Simulation summary

According to rev-vdW-DF2//r²SCAN+rVV10, RuO4 adsorbed on a full inhibitor layer of (dimethylamino)trimethylsilane (bound by SiMe3(NMe2) + H* → SiC3H9* + C2H7N; 2.8 per nm²) on amorphous SiO2 with 4.1 OH per nm² (1.45 nm² cell) (remark: not checked against measurements; one patch of a glass that a learned potential made; the slab has a lower form) has a molecular adsorption energy (negative if bound) of -0.19 eV.